DFT results

crystal; symmetry; case; functional; result
GaCoHf4; P4/mcc, no. 124; -; r2SCAN; enthalpy of formation -0.32 eV atom⁻¹
Ga2FeMn; I4/mmm, no. 139; -; r2SCAN; enthalpy of formation -0.17 eV atom⁻¹
Cu3PdPr3La; Pmm2, no. 25; -; Meep, on r2SCAN; "365 nm extinction ratio as a wire-grid polarizer 24.7 dB; transmittance of the wire-grid polariser at a wavelength of 365 nm 65 %"
AlGa2N3; Cmc2_1, no. 36; temperature: 300, grain: 20, mass of: Al, mass: 69.7; Boltzmann equation in r2SCAN, with Al's mass set to 69.7; "coherence fraction κC/(κP + κC) at 300 K from r2SCAN BTE calculations with one element's mass modified 0.14 %; r2SCAN BTE 4ph share of heat-carrying phonon scattering at T = 300 K with mass substitution on one element 5.0 %; κ-weighted median phonon MFP at 300 K with mass substitution on one element (Boltzmann transport, r2SCAN meta-GGA) 404.1 nm; lattice thermal conductivity along the a axis at 300 K from the Boltzmann transport equation in r2SCAN with the atomic mass of one element changed 185.06 W m-1 K-1; r2SCAN lattice thermal conductivity κ_lat in the b direction at 300 K from the Boltzmann transport equation with one element's mass altered 204.66 W m-1 K-1; lattice thermal conductivity along the c axis at 300 K (BTE, r2SCAN, one element's mass modified) 210.16 W m-1 K-1"
HfZr2O; Pnna; -; r2SCAN; average volume per atom 17.8 A^3/atom
GaFe14Ge; Cmmm, no. 65; -; r2SCAN; enthalpy of formation -0.04 eV atom⁻¹
IrMgO4; Cmmm, no. 65; -; r2SCAN; enthalpy of formation -1.47 eV atom⁻¹
Al3Sc2 (010); Fdd2, no. 43; -; r2SCAN; work function 3.70 eV